Computed values

compound	symmetry	system	functional	remark	result
product complex of the gas-phase protolysis RhCp(CO)2 + HI → RhI(CO)2 + CpH	-	S = 0	PW6B95-D3(BJ)//ωB97X-D3(BJ)	not checked against measurements	enthalpy at 298 K relative to the separated reactants -42.8 kJ/mol
α-Al2O3	R-3c	Ca on Al's site, in its lowest form at each charge	HSE06	not checked against measurements	change in formation energy at a hydrostatic volume change of -1.5% (charge -1, Fermi level at the valence band top) 308 meV; change in formation energy at a hydrostatic volume change of +1.5% (charge -1, Fermi level at the valence band top) -303 meV; change in formation energy at -2% biaxial strain in the (001) plane (charge -1, Fermi level at the valence band top) 734 meV; change in formation energy at +2% biaxial strain in the (001) plane (charge -1, Fermi level at the valence band top) -928 meV; change in formation energy at -1% strain under uniaxial stress along [100] in the most favourable orientation (charge -1, Fermi level at the valence band top) 124 meV; change in formation energy at +1% strain under uniaxial stress along [100] in the most favourable orientation (charge -1, Fermi level at the valence band top) -167 meV
interstitial H in amorphous In-Ga-Zn oxide (In:Ga:Zn = 10:1:1)	-	177-atom sample no. 3	HSE06 (relaxed in HSE06) + transition-state theory with r2SCAN prefactors	a learned potential made the glass; the activation energy is too high, to judge by measurements	log10 of the defect's diffusivity in cm²/s (charge +1, at 100 °C) -18.0; log10 of the defect's diffusivity in cm²/s (charge +1, at 200 °C) -14.4; log10 of the defect's diffusivity in cm²/s (charge +1, at 300 °C) -12.1; log10 of the defect's diffusivity in cm²/s (charge +1, at 400 °C) -10.5
hexagonal gallium nitride	-	Li at the Ga position (Li_Ga), spin state with total moment 1 μB for defect charge -1 and 0 μB for defect charge -2	HISS	-	mass-weighted displacement ΔQ between the charge states (-1/-2) 1.93 amu^½ Å; largest displacement of an atom between the charge states (-1/-2) 0.28 Å